Computed values

PBEsol on r²SCAN+rVV10 geometries run on a free-standing (001) film of 6 cation layers cut from polar orthorhombic (Pca21) ZrO2, polar axis c, with 2 × (O replaced by NH) on each face per 27 Å² cell, faces named by its polarization as cut (remark: not checked against measurements) finished: energy of the crystal that it was cut from relative to the bulk monoclinic (P21/c) phase = 52.3 meV per cation
r²SCAN on r²SCAN+rVV10 geometries run on unsupported (111) nanosheet comprising 8 cationic layers of orthorhombic Pca21-Hf₀.₅Zr₀.₅O₂, [001] polar axis, Hf and Zr on alternating atomic planes, H₂O adsorbed on both surfaces at 4 per 45 Å² each (remark: not checked against measurements) finished: energy of the crystal that it was cut from relative to the bulk monoclinic (P21/c) phase = 54.6 meV per cation
LDA on r²SCAN+rVV10 geometries run on unsupported 4-cation-layer HfO₂ (001) slab cleaved from the tetragonal P42/nmc phase, top and bottom surfaces each with 2 H₂O added per 25 Å², Miller indices of the 3.6 × 3.6 × 5.2 Å cell (remark: not checked against measurements) finished: energy of the crystal that it was cut from relative to the bulk monoclinic (P21/c) phase = 114.6 meV per cation